First-principles data

Mn5Ga (space group Cmmm)
functional: r2SCAN, from the optical spectrum
ωp,intra: 3.85 eV